crystal & case & method & remark & stable charge state at the VBM of In0.5Ga0.5As [e] & charge state with the lowest formation energy for E_F at the CBM of In0.5Ga0.5As [e] \\
\hline
As_Ga centre near the interface of Al2O3-capped In0.5Ga0.5As(110) & in In0.5Ga0.5As, 5.0 Å off interface 2, lower face (110) of In0.5Ga0.5As against Al2O3, bonded to 4 As & HSE06 & one site in one model; shallow levels aren't counted & 2 & 0.00 \\